At the r²SCAN+rVV10 with HSE06 band edges level, gold replacing arsenic in As$_{2}$Se$_{3}$ (No. 12) (Wyckoff position 4i, 3-fold coordinated by Se, average bond length 2.47 Å) (remark: a lower state may be missing; spin-orbit coupling matters here, and is left out; less sure for a partly filled d or f shell; this method missed its lab check) shows a (0/2-) CTL above the VBM of 0.36 eV and a (0/2-) CTL below the CBM of 0.70 eV. At the r²SCAN+rVV10 level, La-substituted polar orthorhombic HfO$_{2}$ with La on 6.25% of cation sites and 1.56% of the O sites vacant to compensate it (biaxially strained (-1%) (111) film, single Hf$_{30}$La$_{2}$O$_{63}$ SQS, coherent polarization reversal through the tetragonal structure) (remark: not checked against measurements; the tetragonal structure is distorted) shows a polarization reversal barrier of 81.4 meV per formula unit, an energy of the switched state relative to the initial state, with the dopant sites unchanged of 52.7 meV per formula unit, a spontaneous polarization P$_{s}$ (half the switched charge along c) of 49.3 μC cm⁻² and an out-of-plane component of the spontaneous polarization (P$_{s}$) of 29.0 μC cm⁻². At the DFT (r2SCAN) level, In substituting for Cu at the Σ5 (310)[001] symmetric tilt grain boundary in θ-CuAl2 (substituting for Cu 2.0 Å from the boundary plane, one solute atom per 0.91 nm²) (remark: not checked against measurements) shows an energy of the segregated solute minus that of the solute on a substitutional site in bulk CuAl$_{2}$ of -0.30 eV. At the PBEsol on r²SCAN+rVV10 geometries level, a free-standing ZrO$_{2}$ slab (parent phase: monoclinic P21/c, orientation: (001), cation layers: 6) (2×1 cell, bare, 1 Ti_Zr per 54 Å² cell, dopants in the middle layers) (remark: not checked against measurements) shows a solution energy E$_{sol}$ referenced to rutile-phase TiO$_{2}$ and monoclinic ZrO$_{2}$ of 0.256 eV per Ti and a magnitude of the doping-induced change in the vacuum-level step of 0.04 eV. According to optB88-vdW on rev-vdW-DF2 geometries, an ordered monolayer of the sulfonic acid C18H38O3S (R-SO3H → RSO3* + ½ H2, R = octadecyl) on bare Au(111) (3.92 molecules per nm², 2 per cell) (remark: not checked against measurements; without the herringbone reconstruction) has a ΔE$_{rxn}$ per molecule (vs uncoated surface + gas, negative if favourable) of -2.23 eV. According to r²SCAN with HSE06 band edges, Ag on Sr's site in cubic SrTiO3 (Pm-3m) (with the pure elements as reservoirs) (remark: not checked against measurements) has a defect formation energy with E$_{F}$ halfway between the VBM and CBM of 7.05 eV and a most stable charge state with the Fermi level at midgap of -1 e. According to r²SCAN (VASP), Ni on Sc's site at the antiphase boundary on (111) in Al$_{3}$Sc (No. 221) (displacement vector 1/2[1$\bar{1}$0], relative to its bulk site) (remark: not checked against measurements; the reference site may not be converged; a lower structure may be missing) has a site energy at 1.2 Å from the fault center with 11 Al and 1 Sc neighbors of -0.562 eV, an E$_{site}$ at d = 3.5 Å from the fault center (next to 12 Al) of -0.065 eV, an E$_{site}$ at d = 5.9 Å from the fault center (next to 12 Al) of 0.050 eV and an E$_{site}$ at d = 8.3 Å from the fault center (next to 12 Al) of -0.066 eV. According to r²SCAN+rVV10, the band of the bend of OH bonded to Si (mixed with the Si-O stretch of OH bonded to Si; motion of the slab's own bonds; the higher in wavenumber of 2 such; one mode per cell) at the reacting site after the step Hf-O-H* + TiCl4 → Hf-O-TiCl3* + HCl (earlier: HfCl4 binds at O-H and loses Cl as HCl, then H2O replaces the grafted group's Cl with OH, releasing HCl (three times)) on OH-terminated α-cristobalite SiO$_{2}$(101) with 4.9 single Si-OH groups per nm² (1.6 nm² supercell) (remark: such values missed their lab check in r2SCAN+rVV10; the product may have lower forms) has a harmonic vibrational wavenumber ν̃ of 959 1/cm. At the DFT (r2SCAN) level, an O atom (bonded to 3 Ga at 1.85 to 1.99 Å) in amorphous In-Ga oxide (In:Ga = 1:2) (defect-free, quenched sample 3) (remark: such values missed their lab check; a learned potential made the glass) shows an oxygen-17 quadrupolar coupling C_Q of 4.51 MHz and a quadrupole asymmetry parameter η of 0.40. According to DFT (r2SCAN), an O atom (bonded to 3 In and 1 Ga; 3.26 Å from the defect) at an O vacancy (charge 0; the missing O was bonded to 4 In; nearest metals In at 1.8 Å, In at 2.0 Å, In at 2.4 Å, In at 2.7 Å and In at 3.9 Å) in In-Ga-Zn oxide (amorphous, 10:1:1 metal atomic ratio) (remark: not checked against measurements; a learned potential made the glass; with the core hole its sign may differ) has an O 1s binding energy shift without final-state effects, relative to the O average in the defect-free film of -0.20 eV and an initial-state oxygen 1s core-electron binding energy minus that of the same atom without the defect of -0.03 eV. According to DFT (PBEsol), SrHfO$_{3}$ (perovskite, 8 f.u. cell, 2 Sn in place of Hf) (one special quasirandom structure, stress-free geometry, space group P21/m, pseudocubic a ≤ b ≤ c, mechanically clamped single domain at 0 K) (remark: not checked against measurements) has a ΔD/(ε$_{0}$ ΔE) along a between E = ±1 MV/cm of 27.2, a field-induced polarization along a at 1 MV/cm of 2.32 μC cm⁻² and a capacitive energy density at an a-axis electric field of 1 MV/cm of 1.16 J/cm³. At the PW6B95-D3(BJ)//ωB97X-D3(BJ) level, the protolytic elimination of C$_{2}$H$_{6}$ from Al(C$_{2}$H$_{5}$)(CH$_{3}$O)$_{2}$ + CH$_{3}$OH to form Al(CH$_{3}$O)$_{3}$ in the gas phase shows a ΔH of reaction at 298 K of -137.7 kJ/mol. At the DD-PBE0 on HSE06 geometries level, mercury replacing germanium in tetragonal GeO$_{2}$ (charge -1, spin 1/2, about D2h symmetry, nucleus: Ge with 6 O at 1.86 to 1.91 Å, 5.77 Å from the atom with the most spin, mean of 2 alike) (remark: the sign means little, as η is near 1) shows a C$_{Q}$(⁷³Ge) of -20.1 MHz. According to HSE06 (partly with r²SCAN force constants) + T-matrix and Boltzmann transport, tungsten replacing silicon in beta-CSi (charge state +1, 1 unpaired electron, free-carrier scattering neglected, defect concentration 1 × 10²⁰ cm⁻³) (remark: the same calculation in r2SCAN missed its lab check on dopants that give free carriers; the defect's scattering is probably a little low; leaves out scattering by the defect's spin or reorientation; from a small supercell, whose images affect the defect strongly; the force constants are rough) has a lattice thermal conductivity κ$_{L}$ at 300 K including only the force-constant perturbation of the defect of 278 W/(m·K). At the ωB97M-V//ωB97X-D3(BJ) level, the gas-phase dissociative ionization e⁻ + Cu(nacnac)(SMe2) → Cu(nacnac)⁺ + Me2S + 2 e⁻ (nacnac: N,N'-dimethyl-2,4-pentanediiminato) (remark: not checked against measurements) shows a thermodynamic threshold (T = 0 K) of 7.59 eV. According to DFT (r2SCAN), a Zn atom (with a share of the trapped electrons; neighbours O at 1.94, 2.10 and 2.13 Å; nearest metal Zn at 2.38 Å; 1.65 Å from the defect) at an O vacancy (charge 0; the missing O was bonded to 4 Zn; nearest metals Zn at 1.6 Å, Zn at 1.7 Å, Zn at 1.9 Å, Zn at 2.4 Å and Zn at 3.1 Å) in amorphous Ga-Zn oxide (Ga:Zn = 1:5) (remark: not checked against measurements; a learned potential made the glass; with the core hole its sign may differ) has a Zn 1s binding energy shift without final-state effects, relative to the Zn average in the defect-free film of 0.52 eV and an initial-state zinc 1s core-electron binding energy minus that of the same atom without the defect of 0.52 eV. According to RPBE, substitutional Al on the Ni site at the Σ3 (111)[1$\bar{1}$0] symmetric tilt grain boundary in NiSi$_{2}$ (fluorite structure) (0.88 nm² per solute atom) (remark: not checked against measurements; the solute relaxes over 1 Å off that site) has a lowest segregation energy, referenced to a substitutional site in bulk NiSi$_{2}$ (negative values favour segregation) of -1.20 eV. According to rev-vdW-DF2, the band of the rock of NH2 bonded to Si (mixed with the motion of the slab's own bonds; 7 modes per cell) at the reacting site before the step N-H* + HfI4 → N-HfI3* + HI on β-Si$_{3}$N$_{4}$(0001) with 6.0 NH$_{2}$/nm² and 6.0 NH/nm² (1.5 nm² supercell) (remark: not checked against measurements) has a surface-normal component of the infrared intensity per cell of 6.6 km/mol. According to HSE06 on r²SCAN geometries, an O atom (bonded to 3 In; 3.35 Å from the defect) at interstitial H (charge -1; as H on metal; nearest metals In at 1.9 Å, In at 2.0 Å, Zn at 2.7 Å, Ga at 2.9 Å and In at 3.4 Å) in In-Ga-Zn oxide (amorphous, 3:1:1 metal atomic ratio) (remark: such values missed their lab check; a learned potential made the glass; usually not the lowest form at this charge) has an oxygen-17 quadrupolar coupling C_Q of 4.24 MHz. At the optB88-vdW//rev-vdW-DF2 level, CHOH adsorbed on Ru(10$\bar{1}$5) with a precoverage of 8.9 CO nm⁻² (1.35 nm² surface supercell) (remark: the same calculation in rev-vdW-DF2 missed its lab check on clean surfaces; the search may have missed a lower arrangement of the layer) shows a ΔE$_{f}$ (vs. CH$_{4}$(g), H$_{2}$O(g), H$_{2}$(g)) of 1.35 eV and a weakening of adsorption relative to the clean surface (positive if weaker) of 0.50 eV. At the HSE06 on r²SCAN geometries level, a Ga atom (bonded to 4 O; to 5 O without the defect; 1.84 Å from the defect) at an O vacancy (charge +2; the missing O was bonded to 1 In and 2 Ga; nearest metals Ga at 1.8 Å, In at 1.9 Å, Ga at 2.9 Å, Ga at 3.2 Å and In at 3.7 Å) in non-crystalline In-Ga oxide of metal composition In:Ga = 1:1 (remark: such values missed their lab check; a learned potential made the glass) shows a ⁷¹Ga NMR quadrupolar coupling parameter C_Q of 22.1 MHz. At the DFT (r2SCAN) level, an In atom (with a share of the trapped electrons; neighbours O at 2.13, 2.19 and 2.25 Å; nearest metal Ga at 2.88 Å; 2.83 Å from the defect) at interstitial H (charge -1; as a hydroxyl; nearest metals Ga at 2.4 Å, Ga at 2.4 Å, In at 2.8 Å, Ga at 2.9 Å and Ga at 3.0 Å) in In-Ga-Zn oxide (amorphous, 1:2:1 metal atomic ratio) (remark: not checked against measurements; a learned potential made the glass; it may ionize in a larger cell; metals trap two of the electrons, and in HSE06 such forms are almost never as stable as charge +1; includes a lasting rearrangement of the glass; without the cell's charged background, about 0.2 eV higher per unit of positive charge; with the core hole its sign may differ) shows an In 1s binding energy shift without final-state effects, relative to the In average in the defect-free film of -0.12 eV and an initial-state indium 1s core-electron binding energy minus that of the same atom without the defect of -0.14 eV. According to LAK on r²SCAN geometries, an O atom (neighbours Ga at 1.97 Å (which has 5 O), In at 2.15 Å (6 O), Zn at 2.16 Å (4 O), Ga at 2.27 Å (5 O); 2.45 Å from the defect) at an O vacancy with one H 3.5 Å away (charge -1; as H on metal; the missing O was bonded to 1 Ga and 3 Zn; the metals nearest to the vacant site are Zn at 1.5 Å, Ga at 1.7 Å, Zn at 2.0 Å, In at 3.3 Å and Ga at 3.5 Å) in amorphous In-Ga-Zn oxide (In:Ga:Zn = 3:2:1) (remark: such values missed their lab check; a learned potential made the glass; metals trap two of the electrons, and in HSE06 such forms are almost never as stable as charge +1) has an oxygen-17 quadrupolar coupling C_Q of 2.37 MHz and a quadrupole asymmetry parameter η of 0.75. According to HSE06 on r²SCAN geometries, an O atom (bonded to 1 In, 1 Ga and 1 Zn; to 2 In, 1 Ga and 1 Zn without the defect; 2.43 Å from the defect) at an O vacancy holding two H (charge +2; as one H on metal and a hydroxyl; the missing O was bonded to 2 In and 1 Zn; nearest metals In at 1.8 Å, Zn at 2.5 Å, Zn at 2.7 Å, In at 2.8 Å and Zn at 3.2 Å) in In-Ga-Zn oxide (amorphous, 2:1:2 metal atomic ratio) (remark: such values missed their lab check; a learned potential made the glass; the structure isn't a minimum in HSE06; includes a lasting rearrangement of the glass) has an oxygen-17 quadrupolar coupling C_Q of 4.74 MHz.